| Compound | Symmetry | Functional | Remark | Theoretical excess of the least direct gap over the band gap by G0W0, before the exciton [eV] |
|---|---|---|---|---|
| NaCdBr3 | R-3 | G₀W₀@r²SCAN | - | 0.12 |
| KNdSiS<sub>4</sub> | P2<sub>1</sub> | G₀W₀@r²SCAN | 4f levels left out | 0.07 |
| NaLaO2 | I41/amd | G₀W₀@r²SCAN | - | 0.00 |
| double perovskite cesium silver indium bromide | - | G₀W₀@r²SCAN | - | 0.00 |
| Rb<sub>2</sub>CaH<sub>4</sub> | I4/mmm | G₀W₀@r²SCAN | - | 0.00 |
| lead carbonate | P2<sub>1</sub>3 | G₀W₀@r²SCAN | - | 0.12 |
| KHSO4 | P21/c | G₀W₀@r²SCAN | - | 0.00 |
| Ba5Nb4O15 | P-3m1 | G₀W₀@r²SCAN | - | 0.00 |
| Fr<sub>2</sub>GeH<sub>6</sub> | Fm-3m | G₀W₀@r²SCAN | - | 0.34 |
| sodium hydrosulfide | P2<sub>1</sub>/m | G₀W₀@r²SCAN | - | 0.00 |
| cubic potassium magnesium chloride | - | G₀W₀@r²SCAN | - | 0.46 |
| LiZn2InSe4 | P-42m | G₀W₀@r²SCAN | - | 0.00 |